Simulation summary

otherwise H-passivated 4H-SiC(000-1) surface with bilayer-high steps, reaction Br* + H* → HBr(g) (recombinative desorption) at an atom of a step's edge and a top atom bonded to it (Si-Br and C-H), 2.62 nm² simulation cell
functional: transition-state theory on r2SCAN+rVV10
remark: this method missed its lab check on barriers; the products lie above the transition state; the saddle may be that of another motion
decadic logarithm of the kinetic constant for passing over the barrier, k in s⁻¹, at 1100 °C: 1.9
decadic logarithm of the kinetic constant for passing over the barrier, k in s⁻¹, at 1350 °C: 3.9
decadic logarithm of the kinetic constant for passing over the barrier, k in s⁻¹, at 1600 °C: 5.4